First-principles data

Si-O hydrolysis of Si(OH)3-OSn(OH)3 (Sn silicate cluster) aided by H3PO4(aq), 3 further explicit waters, etchant at 1 mol/L, associative path by ωB97M-V/C-PCM//B3LYP-D4 (remark: this method missed its lab check; the metal has fewer neighbors than in many solids, so may react far more easily than its film; the metal may hold too few waters; forms with a further bridge, which can be much lower, were left out) → Gibbs free energy barrier at 25 °C (largest rise from the reactants or any preceding minimum) 77.3 kJ/mol, lg(k/s⁻¹) per bond from Eyring theory at 25 °C and c(etchant) = 1 mol/L -0.8
(0001)-oriented β-Si3N4 with surface concentrations of 6.0 × 10¹⁴ OH/cm² and 6.0 × 10¹⁴ NH/cm², surface O atom (bonded to Si, and to Hf of the adsorbate; accepting an H bond from N; 0.1 Å above the adsorbate-free surface's top heavy atom) beside reacted Hf(NEtMe)4 (turned into C12H33HfN4 (with H from the slab, on O)), coverage 0.67 per nm² by HSE06 ΔSCF on r²SCAN+rVV10 geometries (remark: its lab check passed, but had no case like this; the surface is metastable, as it has a lower form; other products may be lower) → O 1s binding energy (referenced to the vacuum level of the adsorbate-free surface, calibrated to one measured line) 536.05 eV